{"formula": "BeZn3Se3Te", "sg": "#25", "xc": "PBEsol", "lowest optical phonon at the zone centre (negative if imaginary) [cm⁻¹]": 49.61}
{"formula": "Zr2PdNi3In2", "sg": "P-4m2", "xc": "MACE-MPA-0 (machine-learned potential)", "lowest optical phonon at the zone centre (negative if imaginary) [cm⁻¹]": 18.54}
{"formula": "Nb3Ru", "sg": "#71", "xc": "PET-MAD-S 1.6 (machine-learned potential)", "lowest optical phonon at the zone centre (negative if imaginary) [cm⁻¹]": 142.6}
{"formula": "SnSTe", "sg": "C2/m", "case": "+0.8% biaxial strain in the (100) plane", "xc": "r2SCAN+rVV10", "lowest optical phonon at the zone centre (negative if imaginary) [cm⁻¹]": 60.38}
{"formula": "RbTcF6", "sg": "#225", "case": "(110) plane strained biaxially by +2%", "xc": "PBEsol", "lowest optical phonon at the zone centre (negative if imaginary) [cm⁻¹]": 11.93}
{"formula": "YPd2Al3", "sg": "#191", "xc": "MACE-MPA-0 (machine-learned potential)", "lowest optical phonon at the zone centre (negative if imaginary) [cm⁻¹]": 105.6}
{"formula": "SrCoO6Br", "sg": "#149", "xc": "PBEsol+U", "lowest optical phonon at the zone centre (negative if imaginary) [cm⁻¹]": 128.7}
{"formula": "Gd2AsN", "sg": "#123", "xc": "HSE06", "lowest optical phonon at the zone centre (negative if imaginary) [cm⁻¹]": -183.2}
{"formula": "BaSrS2O8", "sg": "#148", "xc": "vdW-DF-cx", "lowest optical phonon at the zone centre (negative if imaginary) [cm⁻¹]": 65.57}
{"formula": "L12 Pt3Ge", "xc": "rev-vdW-DF2", "lowest optical phonon at the zone centre (negative if imaginary) [cm⁻¹]": 54.27}
{"formula": "TaRh2Ni", "sg": "#123", "xc": "LDA", "lowest optical phonon at the zone centre (negative if imaginary) [cm⁻¹]": 129.9}
{"formula": "Lu2In", "sg": "#194", "xc": "r2SCAN", "lowest optical phonon at the zone centre (negative if imaginary) [cm⁻¹]": 49.39}
{"formula": "Ca3Ga2As4", "sg": "#15", "case": "at the lattice parameters of Ca3Ga2P4", "xc": "r2SCAN", "lowest optical phonon at the zone centre (negative if imaginary) [cm⁻¹]": 72.43}
{"formula": "MgPd2Cu", "sg": "Fm-3m", "xc": "PBEsol", "lowest optical phonon at the zone centre (negative if imaginary) [cm⁻¹]": 146.1}
{"formula": "BeCd4S2Te3", "sg": "#160", "xc": "PET-MAD-S 1.6 (machine-learned potential)", "lowest optical phonon at the zone centre (negative if imaginary) [cm⁻¹]": 22.52, "mean lattice thermal conductivity at 300 K [W/(m K)]": 2.604, "lattice thermal conductivity across the c axis at 300 K [W/(m K)]": 3.076, "mean lattice thermal conductivity at 300 K with a single isotope of each element [W/(m K)]": 2.644}
{"formula": "NiAu", "sg": "P4/nmm", "xc": "EAM (force field)", "lowest optical phonon at the zone centre (negative if imaginary) [cm⁻¹]": 76.29}